Calculated properties

Within r2SCAN + T-matrix and Boltzmann transport, an As-on-Al substitution in wurtzite AlN (defect charge q = 0, n_def = 1 × 10^20 cm^-3, T = 300 K, RTA solution) (remark: this method missed its lab check) is found to have a frequency below which phonons carry 50% of the heat of 5.0 THz and a phonon mean free path ℓ at which the normalised accumulated κ is 50% of 72 nm.